When hafnium trisulphide (P21/m) (uniaxial strain ∥ [100]: +3%) is calculated with optB88-vdW, the average volume per atom is 21.1 Å3/atom.
We ran r2SCAN+D3(BJ)-ATM on NaGaSe2 (I-42d) and found that its low-frequency dielectric constant is 8.5.
When 1T-HfS2 (P-3m1) (+1.5% uniaxial strain along [11-20]) is calculated with r2SCANh, the theoretical direct band gap is 2.745 eV.
We ran HSE on HfTaPdSb3 (I212121) and found that its heat of formation is -0.41 eV/atom.